Computed values

At the r²SCAN+rVV10 shifted to the HSE06 gap level, NH4PH2Se2 in Cmme shows a calculated energy difference ΔE (absorption onset minus band gap) of 0.09 eV, an E_onset (direct absorption, α = 10/μm) of 3.10 eV, a direct optical absorption coefficient α at λ = 589 nm of 0.00 per μm and a theoretical maximum power conversion efficiency of a 0.5 μm thick solar cell from direct absorption of 5.3 %. According to r²SCAN+rVV10 shifted to the HSE06 gap, Ag2TeI4 in I4/m has a calculated energy difference ΔE (absorption onset minus band gap) of 0.28 eV, an E_onset (direct absorption, α = 10/μm) of 2.78 eV, a direct optical absorption coefficient α at λ = 589 nm of 0.00 per μm and a theoretical maximum power conversion efficiency of a 0.5 μm thick solar cell from direct absorption of 10.3 %. According to r²SCAN shifted to the HSE06 gap+SOC, Ba2Ca2BiSbS in I4mm has a calculated energy difference ΔE (absorption onset minus band gap) of 0.08 eV, an E_onset (direct absorption, α = 10/μm) of 1.81 eV, a direct optical absorption coefficient α at λ = 589 nm of 23 per μm and a theoretical maximum power conversion efficiency of a 0.5 μm thick solar cell from direct absorption of 17.9 %. According to r²SCAN shifted to the HSE06 gap, Na4SnSi2Se6 in C2 has a calculated energy difference ΔE (absorption onset minus band gap) of 0.23 eV, an E_onset (direct absorption, α = 10/μm) of 2.89 eV, a direct optical absorption coefficient α at λ = 589 nm of 0.00 per μm and a theoretical maximum power conversion efficiency of a 0.5 μm thick solar cell from direct absorption of 10.5 %. According to r²SCAN+rVV10 shifted to the HSE06 gap, VMoTe4 in P-6m2 has a calculated energy difference ΔE (absorption onset minus band gap) of 0.41 eV, an E_onset (direct absorption, α = 10/μm) of 1.35 eV, a direct optical absorption coefficient α at λ = 589 nm of 28 per μm and a theoretical maximum power conversion efficiency of a 0.5 μm thick solar cell from direct absorption of 10.3 %. According to r²SCAN+rVV10 shifted to the HSE06 gap, NaOsCl6 in P42/m has a calculated energy difference ΔE (absorption onset minus band gap) of 0.08 eV, an E_onset (direct absorption, α = 10/μm) of 2.46 eV, a direct optical absorption coefficient α at λ = 589 nm of 0.00 per μm and a theoretical maximum power conversion efficiency of a 0.5 μm thick solar cell from direct absorption of 15.1 %. At the r²SCAN+rVV10 shifted to the HSE06 gap level, KBSe4 in C2/c shows a calculated energy difference ΔE (absorption onset minus band gap) of 0.08 eV, an E_onset (direct absorption, α = 10/μm) of 2.66 eV, a direct optical absorption coefficient α at λ = 589 nm of 0.00 per μm and a theoretical maximum power conversion efficiency of a 0.5 μm thick solar cell from direct absorption of 16.4 %. At the r²SCAN+rVV10 shifted to the HSE06 gap level, Fr2AuCl5 in I4mm shows a calculated energy difference ΔE (absorption onset minus band gap) of 0.34 eV, an E_onset (direct absorption, α = 10/μm) of 2.08 eV, a direct optical absorption coefficient α at λ = 589 nm of 27 per μm and a theoretical maximum power conversion efficiency of a 0.5 μm thick solar cell from direct absorption of 14.4 %. At the r²SCAN shifted to the HSE06 gap level, Co2Sn3Se3 in R-3 shows a calculated energy difference ΔE (absorption onset minus band gap) of 0.30 eV, an E_onset (direct absorption, α = 10/μm) of 1.78 eV, a direct optical absorption coefficient α at λ = 589 nm of 32 per μm and a theoretical maximum power conversion efficiency of a 0.5 μm thick solar cell from direct absorption of 23.0 %. According to r²SCAN+rVV10 shifted to the HSE06 gap, Na2PdTe2 in Cmc21 has a calculated energy difference ΔE (absorption onset minus band gap) of 0.56 eV, an E_onset (direct absorption, α = 10/μm) of 1.84 eV, a direct optical absorption coefficient α at λ = 589 nm of 31 per μm and a theoretical maximum power conversion efficiency of a 0.5 μm thick solar cell from direct absorption of 17.3 %. At the r²SCAN+U shifted to the HSE06 gap level, ZnNiMoO(PO4)2 in Pnma shows a calculated energy difference ΔE (absorption onset minus band gap) of 0.40 eV, an E_onset (direct absorption, α = 10/μm) of 3.93 eV, a direct optical absorption coefficient α at λ = 589 nm of 0.21 per μm and a theoretical maximum power conversion efficiency of a 0.5 μm thick solar cell from direct absorption of 10.7 %. At the r²SCAN+U shifted to the HSE06 gap level, FeP2O7 in P21 shows a calculated energy difference ΔE (absorption onset minus band gap) of 0.25 eV, an E_onset (direct absorption, α = 10/μm) of 0.92 eV, a direct optical absorption coefficient α at λ = 589 nm of 5.5 per μm and a theoretical maximum power conversion efficiency of a 0.5 μm thick solar cell from direct absorption of 14.9 %.